[HSE] cubic AlMoMnW [F-43m, No. 216], in the unit cell of WMnFeAl: net spin moment = 0.5 Bohr magnetons per atom
[LDA (VWN)] Cr2FeAl [Pmmm]: net spin moment = 0.0 Bohr magnetons per atom